formula	symmetry	observed	theory	result
Li3Sb	Fm-3m	a = 6.572 Å (β, BiF3 type, low-temperature phase, below 923 K), density = 3.34 g/cm³ (β, BiF3 type, X-ray density)	hybrid DFT (HSE06)	cell length a 6.514 Å; calculated density 3.426 g/cm^3; mean NN distance 2.821 Å; average bond length from Li to its 8 closest atoms 2.821 Å
AlCuRu2	P4mm, No. 99	-	HISS	DOS near EF (about ±0.2 eV) 0.258 states/eV per atom; average electron speed at the Fermi level 3.286 10⁵ m/s
AgNa3I3Br	Pm-3m, No. 221	-	r2SCAN+D3(BJ)	mean atomic volume 29.8 Å³/atom
GaTi3C	Cmcm, No. 63	-	HSE12	theoretical E_gap 0.00 eV